Computed values

According to r²SCAN, CoGeTe in Pbca has a G of 87 GPa and a Young's modulus E of 207 GPa. According to r²SCAN+rVV10, the gallium selenide Ga<sub>2</sub>Se<sub>5</sub> in C2/m has a G of 16 GPa and a Young's modulus E of 39 GPa. At the r²SCAN+rVV10 level, NiSiTe in P2<sub>1</sub>3 shows a G of 63 GPa and a Young's modulus E of 160 GPa. According to r²SCAN, Al3Cr4TiO12 in R-3 has a G of 112 GPa and a Young's modulus E of 289 GPa. At the r²SCAN level, Nb3Rh4Sb4 in P-43m shows a G of 39 GPa and a Young's modulus E of 107 GPa. At the r²SCAN level, intermetallic Ir<sub>2</sub>Cd<sub>3</sub> in P4<sub>1</sub>32 shows a G of 40 GPa and a Young's modulus E of 110 GPa. According to r²SCAN+U, the bismuth copper oxide BiCuO<sub>3</sub> in R3c has a G of 61 GPa and a Young's modulus E of 157 GPa. According to r²SCAN+rVV10, the neodymium osmium silicide NdOsSi in P4/nmm has a G of 54 GPa and a Young's modulus E of 136 GPa.